- ZnCrAlS4 [#74], Pb substitutional on Al, 1/4 substitution: MS-PBEl (remark: doubtful: it includes the strain energy of another functional's geometry) substitution energy E_sub 3.6 eV